Simulation summary

crystal & space group & method & near-Fermi-level density of states (DOS, window half-width ≈ 0.4 eV) [states/eV per atom] \\
\hline
Mn5Si3 & P63/mcm & RPBE & 1.149 \\